Calculated properties

Compound; System; Theory; Remark; IR intensity per cell with the field normal to the surface [km/mol]
α-cristobalite SiO2(101) with 4.9 single silanols per nm²; band of the O-H stretch of weakly hydrogen-bonded OH bonded to Si (one mode per cell) at the reacting site after the step O-HfCl3* + H2S → O-HfCl2(SH)* + HCl (earlier: HfCl4 binds at O-H and loses Cl as HCl), 1.6 nm² cell; rev-vdW-DF2; "not checked against measurements; the product may have lower forms"; 230